DFT results

When Si2I3Br2 [P-1] is calculated with r²SCAN+D4, the formation energy is -0.37 eV atom⁻¹.